DFT results

| Compound | Case | Theory | Remark | Lowest unoccupied level of the slab (after the step, with any gaseous product gone, relative to vacuum) [eV] |
|---|---|---|---|---|
| a-SiO$_{2}$ with 4.1 F atoms/nm² | etch step (*O)3SiF + HF(g) + H2O(g) → (*O)2SiF2 + *OH + H2O(g) (HF breaking the Si-O back bond, with H2O as the proton's relay), cleavage of the 1.64 Å bond of the Si initially coordinated by F at 1.56 Å and O at 1.61, 1.62 and 1.64 Å, cell area 1.45 nm² | r²SCAN+rVV10 | one edge is a state of the slab's back; one patch of a glass that a learned potential made; one site of one small amorphous model; the surface is metastable, as it has a lower form | -2.38 |